{"formula": "amorphous InGaZnO4 (cooled at 270 K/ps)", "case": "In atom (bonded to 6 O; 3.90 Å from the defect) at an O vacancy holding one H (charge -1; as H on metal; the missing O was bonded to 1 In, 1 Ga and 2 Zn; nearest metals Zn at 1.7 Å, Zn at 1.8 Å, Ga at 1.8 Å, In at 2.6 Å and Zn at 3.3 Å)", "xc": "HSE06 on r2SCAN geometries", "remark": "such values missed their lab check, which had only other elements; a learned potential made the glass; it may ionize in a larger cell; metals trap two of the electrons, and in HSE06 such forms are almost never as stable as charge +1", "¹¹⁵In nuclear quadrupole coupling constant (C_Q) [MHz]": -156}